Calculated properties

Osmium on the tungsten site in tungsten mononitride (WN) (space group Pm-3m) was studied in r2SCAN, where its Bader charge of Os equals 0.73 e, its magnetic moment of Os equals 0 μB, its relaxation volume equals -1.2 Å³ and its shortest Os-N distance equals 2.00 Å. Within r²SCAN+rVV10, the band of the S-H stretch of SH bonded to Ge (one mode per cell) on germanium (100)-(2×1) surface with one SH group and one hydrogen atom per dimer and the groups lined up on one side of the row (1.3 nm² per periodic cell) is found to have a mean length of the stretching bonds of 1.344 Å and a Cartesian force constant between the bond's two atoms (along the bond) of 25.1 eV/Å². A substitutional ruthenium dopant in cubic diamond (carbon) (net charge +1, 1 unpaired e⁻, 1E20 defects/cc, free-carrier scattering omitted) was studied in r²SCAN + T-matrix and Boltzmann transport (remark: this method missed its lab check on dopants that give free carriers; leaves out scattering by the defect's spin or reorientation; rough, as its electronic state depends on the k-points; sensitive to a small gap between the defect's levels), where its mean phonon-defect scattering rate (4 THz) equals 11 ns⁻¹, its mean phonon-defect scattering rate (6 THz) equals 1100 ns⁻¹, its mean phonon-defect scattering rate (8 THz) equals 68 ns⁻¹, its mean phonon-defect scattering rate (12 THz) equals 80 ns⁻¹, its mean phonon-defect scattering rate (16 THz) equals 140 ns⁻¹ and its mean phonon-defect scattering rate (24 THz) equals 120 ns⁻¹. Within r2SCAN, an O atom (bonded to 2 Ga and 1 Zn; 3.33 Å from the defect) at an O vacancy holding one H (charge -1; as H on metal; the missing O was bonded to 2 Ga and 1 Zn; nearest metals Ga at 1.5 Å, Ga at 1.7 Å, Zn at 2.3 Å, Ga at 3.2 Å and Ga at 3.3 Å) in amorphous mixed oxide of indium, gallium and zinc in the atomic proportions 1:3:2 (remark: not checked against measurements; a learned potential made the glass; metals trap two of the electrons, and in HSE06 such forms are almost never as stable as charge +1; without the cell's charged background, about 0.2 eV higher per unit of positive charge; with the core hole its sign may differ) is found to have an initial-state O 1s binding-energy shift (relative to its element's mean in the defect-free film) of 0.47 eV and an initial-state O 1s binding-energy shift (relative to the same atom without the defect) of 0.04 eV. Ca on Zr's site next to Ta on Zr's site in monoclinic ZrO2 (space group P21/c) (charge 0, spin 1/2, about C1 symmetry) was studied in DD-PBE0 on HSE06 geometries (remark: this charge is never the stable one), where its net spin on all the Ca atoms equals 0.00 electrons, its net spin on all the O atoms equals 1.03 electrons, its net spin on all the Ta atoms equals 0.00 electrons and its net spin on all the Zr atoms equals -0.03 electrons. O diffusion into the Al/Rh-terminated RhAl(110) surface (oxygen at 1.3 atoms per nm², moving from its lowest energy minimum at depths up to 2.15 Å to its lowest at depths of 2.15 to 4.3 Å) was studied in BEEF-vdW on rescaled rev-vdW-DF2 geometries (remark: not checked against measurements), where its overall barrier (without zero-point energy) equals 0.38 eV. Within r²SCAN+rVV10, wurtzite-phase AlN in which 25% of the cations are replaced by magnesium and 25% by zirconium, with the substituents filling neighboring basal cation layers one by one (fully relaxed Al24Mg12Zr12N48 supercell) is found to have a mean Bader charge of Al of 2.48 e. Within binary-encounter-Bethe (BEB) theory on G0W0 levels//ωB97X-D3(BJ), gaseous As(NH2)(OtBu)2 (name: aminobis(tert-butoxy)arsine) (remark: not checked against measurements) is found to have an electron energy at the peak of the ionization cross section of 75 eV. An ordered monolayer of the carboxylic acid C7H6O2 (R-COOH → RCOO* + ½ H2, R = phenyl) on bare (0001)-oriented rhenium surface (coverage 3.81 molecules nm⁻², 2 per surface cell) was studied in rev-vdW-DF2 (remark: not checked against measurements), where its work function of the uncoated surface equals 5.28 eV. A Sb atom (in Cl2Sb; bonded to 2 Cl, and to O of the surface) of the adsorbed product of the step O-H* + SbCl3 → O-SbCl2* + HCl on α-cristobalite SiO2(101) surface with 4.9 single silanol groups per nm² (adsorbed at a surface density of 0.61 × 10¹⁴ per cm²) was studied in r²SCAN on r²SCAN+rVV10 geometries (remark: the product may have lower forms), where its Bader charge of Sb (ground state) equals 1.84 e. The band of the in-plane vibration of H bonded to three Rh (the higher in wavenumber of 2 such; one mode per cell) at the reacting site before the step Me* + H* → CH4 (earlier: CH4 dissociates at a bond to H) on bare Rh(111) (1.0 nm² cell) was studied in r²SCAN+rVV10 (remark: such values missed their lab check in r2SCAN+rVV10), where its harmonic wavenumber equals 829 cm-1 and its harmonic wavenumber with D in place of H equals 589 cm-1. The Al_Ru–P_Ru defect pair in ruthenium (Ru) (space group P6_3/mmc) (separated by 4.61 Å, their lattice sites by 4.69 Å, 2 host atoms adjacent to both, 96-site supercell) was studied in r2SCAN (remark: this method missed its lab check on indium's pairs in Cu and Ag; the interaction reaches far, so further shells and periodic images may matter), where its binding energy (positive if they attract) equals 0.056 eV. the reaction (Cp)* → cyclo[CCHCHCHCH]* + H* on Si-terminated NiSi2(111) precovered with 5.2 CH3 per nm² (slab cell with a surface area of 1.15 nm²) was studied in r²SCAN+rVV10//rev-vdW-DF2 (remark: not checked against measurements), where its reaction energy (each species adsorbed separately) equals -0.16 eV. Within PBEsol ΔSCF on r²SCAN geometries, an O atom (bonded to 1 Si at 1.65 Å, 1 Zr at 2.11 Å and 1 Hf at 2.12 Å; bonded to the added Si; 3.8 Å into the orthorhombic Hf0.5Zr0.5O2 from the electrode's outer plane that the polarization points away from) at Si on Zr's site (3.2 Å into the orthorhombic Hf0.5Zr0.5O2 from the electrode's outer plane that the polarization points away from) in a stack of o-phase Hf0.5Zr0.5O2 MIM stack (TiN(111) electrodes, O excess of 5.6 atoms nm⁻²) (remark: atoms' shifts narrowly missed their lab check; one small model of the interface; the oxide has a head-to-head domain wall; the oxide's binding energies are probably too high) is found to have a core-level O 1s binding energy (from the Fermi level, calibrated to one measured line) of 532.17 eV. An O atom (bonded to 3 In and 1 Zn; 2.24 Å from the defect) at interstitial H (charge -1; as H on metal; nearest metals In at 1.8 Å, In at 2.0 Å, Zn at 2.5 Å, Zn at 2.7 Å and In at 2.9 Å) in amorphous mixed oxide of indium, gallium and zinc in the atomic proportions 5:1:3 was studied in r2SCAN (remark: such values missed their lab check; a learned potential made the glass; usually not the lowest form at this charge), where its quadrupole coupling C_Q of ¹⁷O equals 1.39 MHz and its field-gradient asymmetry η equals 0.71. Within PBEsol on rescaled r²SCAN geometries, Al3Hf (space group I4/mmm) (D022 structure) is found to have a bulk density of states at the Fermi level of 0.310 states/(eV atom). Within optB88-vdW//rev-vdW-DF2, the reaction Co(tmeda)Cl2* → Co(tmeda)Cl* + Cl* on Si-terminated CoSi2(111) precovered with 2.7 N(CH3)2 per nm² (1.49 nm² cell, tmeda: tetramethylethylenediamine) (remark: the same calculation in rev-vdW-DF2 missed its lab check on clean surfaces' barriers; the clean surface was searched harder than the layer; only an estimate, as no saddle converged; it binds differently on the clean surface) is found to have an energy of the transition state less that on the clean surface, both relative to the gas of 0.34 eV. Within PBEsol on rescaled r²SCAN geometries, one He atom captured by the Os monovacancy in OsAl (space group Pm-3m) (remark: not checked against measurements) is found to have a log10 of the vacancies per host atom needed to trap half of the He (100 °C) of -45.9, a log10 of the vacancies per host atom needed to trap half of the He (400 °C) of -25.4 and a log10 of the vacancies per host atom needed to trap half of the He (800 °C) of -15.9. the decomposition of SiBrCl2* into SiBrCl* and Cl* over the Mo/Si-terminated (110) facet of MoSi2 in its tetragonal phase was studied in r²SCAN+rVV10//rev-vdW-DF2 (remark: the same calculation in rev-vdW-DF2 missed its lab check), where its activation barrier from the adsorbed reactant equals 0.16 eV. Within r2SCAN, helium hopping between interstitial positions in pentatitanium trisilicide (Ti5Si3) (space group P6_3/mcm) (at the highest-energy transition state for diffusion along [001], He coordinated by 6 Ti) (remark: rough, from a coarse k-mesh) is found to have a relaxation volume of 5.7 Å³. Within HSE06 on r²SCAN geometries, an O atom (neighbours Ga at 1.83 Å (which has 4 O), Ga at 1.90 Å (5 O), Zn at 2.02 Å (3 O); 3.66 Å from the defect) at an O vacancy holding one H (charge -1; as H on metal; the missing O was bonded to 1 In, 1 Ga and 1 Zn; nearest metals Ga at 1.8 Å, Zn at 2.1 Å, In at 2.6 Å, Zn at 3.0 Å and Ga at 3.2 Å) in amorphous mixed oxide of indium, gallium and zinc in the atomic proportions 1:2:1 (remark: such values missed their lab check; a learned potential made the glass; it may ionize in a larger cell; metals trap two of the electrons, and in HSE06 such forms are almost never as stable as charge +1; the sign means little, as η is near 1) is found to have a quadrupole coupling C_Q of ¹⁷O of -4.10 MHz and a field-gradient asymmetry η of 0.94. Within ωB97M-V/C-PCM//B3LYP-D4, aqueous-phase scission of the silicon–nitrogen bond in SiF3-N(CH3)SiH3 (a molecular model for SiCN) by H3PO4 (3 additional explicit H₂O, etchant at 1 mol L⁻¹, associative reaction path) (remark: this method missed its lab check; rough, as its top isn't a saddle; ωB97M-V's Si-N barriers are far below those from measured etch rates) is found to have a Gibbs energy barrier at 25 °C (largest rise from the reactants or any minimum reached first) of 51.6 kJ/mol and a log10 of the Eyring rate per bond in s⁻¹ (25 °C, 1 mol/L of etchant) of 3.8. Within r2SCAN, Co on Zn's site in wurtzite ZnO (space group P63mc) (net spin 4 μB at charge +1 and 3 μB at charge 0) (remark: this method missed its lab check) is found to have a transition level above valence band (+1/0) of 0.58 eV and a transition level below conduction band (+1/0) of 0.68 eV. Within ωB97M-V/SMD//B3LYP-D4, the reaction in which HF, acting with H3PO4, splits the Si–O bond of Si(OSiH3)(CH3)2–OSiH3 (a cluster model of a low-dielectric-constant organosilicate) in water (3 more waters included explicitly, 1 mol dm⁻³ etchant with its components already associated, proceeds associatively) (remark: this method missed its lab check; the change with temperature is unreliable) is found to have a Gibbs energy barrier at 80 °C (largest rise from the reactants or any minimum reached first) of 95.3 kJ/mol, a log10 of the Eyring rate per bond in s⁻¹ (80 °C, 1 mol/L of preassociated etchant) of -1.2, a Gibbs energy barrier at 160 °C (largest rise from the reactants or any minimum reached first) of 112.0 kJ/mol and a log10 of the Eyring rate per bond in s⁻¹ (160 °C, 1 mol/L of preassociated etchant) of -0.6.